{"formula": "baddeleyite (ZrO2)", "case": "tantalum-vacancy pair (Ta_Zr–V_O), charge 0, spin 1/2, on the O site with 4 Zr at a mean 2.21 Å, about C1 symmetry, nucleus: Zr with 6 O at 2.08 to 2.22 Å, 3.34 Å from the atom with the most spin", "xc": "DD-PBE0 on HSE06 geometries", "remark": "hardly checked against measurements for such a metal; the isotropic part lacks core polarization", "axial ⁹¹Zr hyperfine coupling b (A∥ = a + 2b) [MHz]": -2.68}